Q: What does BEEF-vdW give for Sr3LaAg2Zn2 [Cm]?
A: The volume is 31.7 Å³ per atom.

Task: estimate the PBEsol result for Pt substituting for Ir (next to 4 Ir, 6 Ta and 2 W) in Ta3WIr4 [Pmmm] (1 in 16).
Answer: DOS within ~0.4 eV of EF 0.633 states/eV per atom